Simulation summary

formula	case	method	remark	result
(101) face of alpha-cristobalite SiO2 carrying 4.9 hydroxyls per square nanometre as single silanols	N atom (in C2H6NSb; bonded to 2 C and Sb) of the adsorbed product of the step O-Sb(NMe2)2* + H → O-Sb(NMe2)* + HNMe2 (earlier: Sb(NMe2)3 binds at O-H and loses NMe2 as HNMe2), coverage 0.61 per nm²	HSE06 ΔSCF on r2SCAN+rVV10 geometries	not checked against measurements; the product may have lower forms; less sure, as electrons probably drifted into a level that the hole pulls down	core-level N 1s binding-energy shift (relative to N bonded to 2 C and Sb in gaseous Sb(NMe2)3) 0.32 eV
amorphous In-Ga mixed oxide with a molar In-to-Ga ratio of 1:5	In atom (with a share of the trapped electrons; neighbours O at 2.10, 2.12, 2.15 and 2.24 Å; nearest metal Ga at 2.62 Å; 5.06 Å from the defect) at interstitial H (charge -1; as a hydroxyl; nearest metals In at 2.5 Å, Ga at 2.6 Å, Ga at 2.6 Å, In at 3.0 Å and Ga at 3.2 Å)	HSE06 ΔSCF on r2SCAN geometries	not checked against measurements; a learned potential made the glass; metals trap two of the electrons, and in HSE06 such forms are almost never as stable as charge +1; without the cell's charged background, about 0.2 eV higher per unit of positive charge	EB(In 3d) − ⟨EB(In 3d, defect-free film)⟩ -0.67 eV